DFT results

MoCa$_2$SrN$_4$ (Pmn2$_1$, #31)
functional: PBEsol
remark: doubtful
hole conductivity effective mass (directional harmonic mean): 1.704 m_0

Sr$_4$PBiS (I4mm, #107)
functional: PBEsol
hole conductivity effective mass (directional harmonic mean): 0.402 m_0

Ga5P2AsSb2 (I-4m2), -3% biaxial strain in the (001) plane, other dimensions held
functional: PBEsol
hole conductivity effective mass (directional harmonic mean): 0.120 m_0
strain energy E$_s$: 22.61 meV per atom
mean biaxial stress (tension positive): -5.252 GPa

Sn3Br4I2 (P-3m1)
functional: rev-vdW-DF2
hole conductivity effective mass (directional harmonic mean): 1.231 m_0

Mo$_2$WSe$_4$Te$_2$ (P3m1, #156), under uniaxial strain of +1.2% in the [11-20] direction
functional: rev-vdW-DF2
hole conductivity effective mass (directional harmonic mean): 0.729 m_0
strain energy E$_s$: 1.407 meV per atom
uniaxial stress (tension positive): 1.707 GPa

GaScN$_2$ (P3m1, #156), at 3 GPa
functional: r²SCAN
hole conductivity effective mass (directional harmonic mean): 2.376 m_0

AlLuLa$_2$O$_6$ (I4/m, #87)
functional: r²SCAN
remark: doubtful
hole conductivity effective mass (directional harmonic mean): 1.310 m_0

alpha-SnSe, under +2.25% shear between [010] and [001]
functional: GLLB-SC
hole conductivity effective mass (directional harmonic mean): 0.347 m_0
measured: unstrained SnSe (orthorhombic, Pnma): hole mass 0.15 m_e (density-of-states)

K$_4$LiCuAsBi (Cm, #8)
functional: AK13
remark: doubtful
hole conductivity effective mass (directional harmonic mean): 4.798 m_0

MgZn5S3Te3 (P3m1), +1.5% uniaxial strain along [11-20], other dimensions held
functional: PBEsol
hole conductivity effective mass (directional harmonic mean): 0.244 m_0
strain energy E$_s$: 1.335 meV per atom
uniaxial stress (tension positive): 1.339 GPa

C$_6$H$_6$AlIO$_2$ (P-1, #2), at 1 GPa
functional: rev-vdW-DF2
remark: doubtful
hole conductivity effective mass (directional harmonic mean): 2.187 m_0

Cd2GeO4 (I-42d)
functional: SG4
hole conductivity effective mass (directional harmonic mean): 1.557 m_0

Sn$_2$SSe, two-dimensional structure, +1.5% in-plane biaxial strain
functional: PBEsol
hole conductivity effective mass (directional harmonic mean): 0.180 m_0
strain energy E$_s$: 3.546 meV per atom
average in-plane stress (tensile positive): 0.853 N/m

HgZn$_2$CdTe$_4$ (I-4, #82)
functional: PBEsol
hole conductivity effective mass (directional harmonic mean): 0.106 m_0

In$_2$Ag$_2$STe$_3$ (C2, #5), at 3 GPa
functional: PBEsol
hole conductivity effective mass (directional harmonic mean): 0.127 m_0

NaGeBiTe$_3$ (P3m1, #156), uniaxial ε_[0001] = +2%, ε$_⊥$ = 0
functional: rMGGAC
hole conductivity effective mass (directional harmonic mean): 0.581 m_0